DFT results

| Crystal | Symmetry | Method | Result |
|---|---|---|---|
| B2 ScAg | - | DFT-r2SCAN | calculated energy gap 0.00 eV |
| BaSiBi2 | Cmcm | DFT-r2SCAN | cell volume per atom 31.5 Å^3/atom |
| CdZr2Mo | P4/mmm | DFT-r2SCAN | cell length a 3.437 Å; c 6.878 Å; crystal density 7.987 g cm⁻³; mean nearest-neighbor separation 2.927 Å |
| ordered GeS0.25Se0.5Te0.25 | P4mm | DFT-r2SCAN | calculated min. direct gap 0.503 eV |